Calculated properties

HSE06 gives orthorhombic UZrS₂Se₂ (space group Pmn2₁, orthorhombic) (remark: doubtful: it includes the strain energy of another functional's geometry) an E_mix (ref. USSe and ZrSSe, both Pnma) of 21.75 meV per atom.